First-principles data

Calculations on ErCoSi2 (I41/amd) with r2SCAN+rVV10 (remark: 4f moments left out) yield a net spin moment of 0.00 μB/atom.
Calculations on MnIrS4 (P21/c) with r2SCAN meta-GGA yield a crystal density of 7.32 g/cm^3, an energy relative to competing phases of 109 meV per atom, an E_coh of 4.24 eV per atom and a density of states at the Fermi level of 0.09 per eV per atom.
Calculations on BiAl2Te2 (R-3m) with r2SCAN+D4 yield an average volume per atom of 33.6 Å3/atom.
Calculations on rutile VO2 (P42/mnm) with r2SCAN meta-GGA yield a highest magnetic moment on any atom of 0.89 μB, a μ_0M of 0.40 T and an absolute spin polarisation at the Fermi level of 100 %.